With LDA, we obtain for Mn at the Σ11 (113)[1-10] symmetric tilt grain boundary in fcc Rh (substituting for Rh, 2.78 solute atoms per nm²) a magnetic moment of the Mn solute of 2.77 μ_B.